orthorhombic InSb2Al2P5 (C222_1)
functional: r2SCAN meta-GGA
crystal density: 3.727 g cm⁻³
average nearest-neighbor distance ⟨d_NN⟩: 2.458 Å
a: 5.713 Å
unit-cell parameter b: 30.76 Å
lattice constant c: 5.753 Å
average of the 4 shortest interatomic distances from the Sb site: 2.722 Å